DFT results

A molybdenum-for-silicon substitution (MoSi) in 4H-SiC (P6$_{3}$mc) (4H polytype, quasi-cubic (k) Si site, charge +1, 1 unpaired electron) was studied in HSE06 (remark: rough, as its electronic state depends on the k-points), where its shortest Mo–C interatomic distance equals 1.97 Å, its interatomic distance r(Mo–C) to the 2nd through 3rd closest C atoms equals 1.98 Å and its Mo–C distance (4th nearest C atom) equals 2.01 Å.